DFT results

Within r2SCAN, strontium lanthanum gallium sulfide (Sr2LaGaS5) in Fmmm, no. 69 is found to have a magnetic moment per atom of 0.00 μB/atom.

Within PBEsol, fully quasi-harmonic, tungsten oxide (WO2) in P2_1, no. 4 is found to have a direction-averaged CLTE (PBEsol, full QHA, T = 300 K) of 3.5 ppm/°C. In the lab, WO2 (P21/c) shows a linear thermal expansion coefficient of 2.6 10⁻⁶/K (293 K).

Within optB86b-vdW, zirconium bromide (ZrBr3) in C2/m, no. 12 is found to have a formation energy from the elements of -1.38 eV atom⁻¹. As measured, ZrBr3 (hexagonal, P63/mcm) has a formation enthalpy of -636 kJ/mol (298 K).

Within r2SCAN, Gd6IrAu2 in P-62m is found to have a K0 of 67 GPa.

NaH2AsO4 in P2_1/c, no. 14 was studied in r2SCAN+rVV10, where its volume per atom equals 8.6 Å³/atom.

Li5Fe2O7 in C2/c was studied in r2SCAN+U, where its ρ equals 3.68 g/cc and its decomposition energy (negative if stable) equals 12 meV/atom.

Within PBEsol+U+V (U and V by linear response), MnFeO2(OH)2 in Cc, no. 9 (element: Mn) is found to have a largest magnetic moment on any atom calculated with PBEsol+U+V of 3.86 μB.

BaLuCuSe3 in Cmcm was studied in r2SCAN, where its magnetic moment per atom equals 0.00 μB/atom.

Within PBE, the Tm-Ni-Be compound Tm2Ni8Be9 in R-3m, no. 166 is found to have a volume per atom of 10.9 Å³/atom.

Within r2SCAN+U, CdMn2O3 in Cmc21 is found to have a magnetic moment per atom of 0.00 μB/atom.

VOF in Pca2_1, no. 29 was studied in PBE, where its volume per atom equals 11.0 Å³/atom.

Within r2SCAN, manganese tantalum oxide (Mn2Ta2O9) in P1, no. 1 is found to have a formation energy from the elements of -2.55 eV atom⁻¹.

Within r2SCAN+rVV10, Bi3O3SF in P4/nmm is found to have a volume per atom of 16.3 Å³/atom.

LiSnTeI in P4/mmm, no. 123 (gap: HSE06, wavelength: 589, thickness: 500) was studied in r2SCAN+rVV10 with independent particles and HSE06's gap, where its independent-particle electronic dielectric constant equals 24.58.

Within r2SCAN, Li2MgHfS4 in I-4m2 is found to have a ρ of 4.08 g/cc and a cohesive energy (E_coh) of 4.55 eV atom⁻¹.

CuGaSi2P4 in I-42m, no. 121 was studied in r2SCAN, where its magnetic moment per atom equals 0.00 μB/atom.

FeVMoO7 in P-1 was studied in r2SCAN+U, where its volume per atom equals 23.7 Å³/atom.

actinium germanide (AcGe) in Cmcm, no. 63 was studied in r2SCAN, where its formation energy from the elements equals -0.82 eV atom⁻¹.

CoMnO3(OH) in P2_1, no. 4 was studied in r2SCAN+U, where its modulus of rigidity (G) equals 144 GPa and its elastic modulus (E) equals 350 GPa.

Within r2SCANh, silver fluoride (Ag3F8) in P-1, no. 2 is found to have a magnetic moment per atom of 0.00 μB/atom.

silver cadmium iron sulfide (Ag2CdFe2S5) in Cc, no. 9 was studied in r2SCAN, where its magnetic moment per atom equals 0.00 μB/atom.

ScZrF6 in Fm-3m was studied in PBE, where its modulus of rigidity (G) equals 31 GPa and its elastic modulus (E) equals 83 GPa.

Within r2SCAN+rVV10, La2Cu4O7 in C2/m is found to have a modulus of rigidity (G) of 37.9 GPa and an elastic modulus (E) of 94.7 GPa.

Within PBE, barium gallium antimonide (BaGaSb) in Cmcm, no. 63 is found to have a ρ of 5.04 g/cc, a decomposition energy (negative if stable) of 161 meV/atom, a cohesive energy (E_coh) of 2.99 eV atom⁻¹ and a DOS at the Fermi level of 0.44 per eV per atom.